DFT results

ordered Ga₀.₅Al₁.₅NBi [Cmm2] by r²SCAN (remark: without LO-TO splitting) => maximum zone-center phonon frequency (no LO-TO splitting) 762 cm-1
ordered In₀.₆Ga₀.₄P₀.₄Sb₀.₆ [C2], +1.6% biaxial strain in the (010) plane by MACE-MPA-0 (machine-learned potential) (remark: without LO-TO splitting) => maximum zone-center phonon frequency (no LO-TO splitting) 316 cm-1
Ta₃Te [Pm3̄n] by PBEsol (remark: without LO-TO splitting) => maximum zone-center phonon frequency (no LO-TO splitting) 229 cm-1
V5Ru [Cmmm] by r²SCAN (remark: without LO-TO splitting) => maximum zone-center phonon frequency (no LO-TO splitting) 307 cm-1
MoNb₂Si₂ [P4/mbm] by PET-MAD-S 1.6 (machine-learned potential) (remark: without LO-TO splitting) => maximum zone-center phonon frequency (no LO-TO splitting) 415 cm-1
Ba2Zn2SiGa [P-6m2] by PBEsol (remark: without LO-TO splitting) => maximum zone-center phonon frequency (no LO-TO splitting) 254 cm-1
B₂CoFe [Imm2] by PBEsol (remark: without LO-TO splitting) => maximum zone-center phonon frequency (no LO-TO splitting) 900 cm-1
C₂GaO₆Rb [R3̄], on the lattice of RbAlC2O6 by PBEsol (remark: without LO-TO splitting) => maximum zone-center phonon frequency (no LO-TO splitting) 1419 cm-1